Compound	Symmetry	System	Functional	Remark	Result
Al$_{12}$Si(001) surface	Im$\bar{3}$	slab thickness = 7.6 Å	HISS	doubtful: it includes the strain energy of another functional's geometry	E$_{surf}$ 0.91 J/m^2
ordered In$_{0.125}$Ga$_{0.75}$Al$_{0.125}$N	P3m1	neutral N vacancy defect (site 3 of 8), periodic cell with 48 atoms	r²SCAN+D3(BJ)-ATM	doubtful	total spin magnetic moment of the cell 0.442 μB; largest atomic spin magnetic moment 0.022 μB
AgLiSb$_2$O$_4$	Pm	-	SevenNet-l3i5 (machine-learned potential)	doubtful: it relaxed to a cell whose proportions differ from the given one's by over 8%	G$_H$ 9.05 GPa; aggregate Young's modulus Y (VRH) 23.36 GPa; ω$_{max}$(Γ) of the simulation cell 635.1 cm^-1; energy relative to the composition-weighted average of LiSbO$_2$ and AgSbO$_2$ in their P21/m forms 16.62 meV atom⁻¹; Poisson's ratio (Hill) 0.290; polycrystalline longitudinal sound velocity 2.465 km s⁻¹
Ca2BiF	P21/c	(001) surface, 6.9 Å film	HISS	doubtful: it includes the strain energy of another functional's geometry	E$_{surf}$ 0.40 J/m^2
AlNiRu(001) surface	Cmcm	slab thickness = 5.7 Å	MACE-MPA-0 (machine-learned potential)	-	E$_{surf}$ 2.05 J/m^2
CrV$_7$(100) surface	I4/mmm	slab thickness = 6.2 Å	DFT-PBEsol	-	E$_{surf}$ 2.83 J/m^2
B20 nickel monosilicide	P2$_1$3	Co substitutional on Ni, x_Co = 25%	DFT (LDA)	-	near-Fermi-level density of states (DOS, window half-width ≈ 0.4 eV) 0.303 states/eV per atom
NiRb$_2$Br$_4$Cl$_2$(101) surface	I4/mmm	slab thickness = 5.8 Å	r²SCAN+rVV10	-	E$_{surf}$ 0.18 J/m^2